Simulation summary

Q: What does r²SCAN give for tetragonal SmNiAsO in P4/nmm, #129 (remark: 4f moments left out)?
A: The magnetic moment is 0.0 Bohr magnetons per atom.

Task: estimate the r²SCAN result for cubic Na4Al3HSi3O12 in P-43n, #218.
Answer: magnetic moment 0.0 Bohr magnetons per atom

Q: What does r2SCAN+U give for NiMnIn2O6 in P21/c?
A: The magnetic moment is 0.5 Bohr magnetons per atom.

Task: estimate the r2SCAN+rVV10 result for hexagonal TlSnNb2S4 in P-6m2, #187.
Answer: magnetic moment 0.0 Bohr magnetons per atom